Calculated properties

formula & space group & case & theory & result \\
\hline
Mo & Im-3m & interstitial S at the 1/2⟨111⟩ edge dislocation, Burgers vector 1/2⟨111⟩, line along ⟨112⟩, glide plane (110), one defect per 7.7 Å of line & PBEsol & distance from S to its nearest atom (at the core) 2.26 Å; Löwdin charge of S (at the core) 0.12 e; distance of its best site from the core's centre 1.4 Å; excess Voronoi volume of its best site in the clean core 6.9 % \\
copper & Fm$\bar{3}$m & substitutional S on the Cu site at the 1/2⟨110⟩ edge dislocation, slip vector 1/2⟨110⟩ on (111), line sense along ⟨112⟩, one defect per 8.7 Å of dislocation length & PBEsol & distance from S to its nearest atom (in the bulk) 2.54 Å; Löwdin charge of S (in the bulk) -0.65 e \\
silicon carbide & P6$_3$mc & S substituting for C at the Si-core basal-plane 30° Shockley partial, 4H polytype, Burgers vector 1/3⟨1-100⟩, line along ⟨11-20⟩, glide plane (0001), core structure: glide set, with its core atoms paired along the line, one defect per 12.3 Å of line & r2SCAN & distance from S to its nearest atom (at the core, charge +2) 2.15 Å; Löwdin charge of S (at the core, charge +2) -0.05 e; distance of its best site from the core's centre (charge +2) 2.8 Å; excess Voronoi volume of its best site in the clean core (charge +2) 7.5 % \\
GaAs & F-43m & S on As's site at the perfect screw dislocation, Burgers vector 1/2⟨110⟩, line along ⟨110⟩, core structure: glide set, reconstructed with a double period, one defect per 16.0 Å of line & r2SCAN & distance from S to its nearest atom (in the bulk, charge +1) 2.49 Å; Löwdin charge of S (in the bulk, charge +1) -0.10 e \\